Simulation summary

At the GGA-PBEsol level, the monoclinic AuRuLa4 (0 0 1) surface (C2/c) (12.2 Å film) shows a DOS near EF (about ±0.2 eV) of 1.135 states/eV per atom.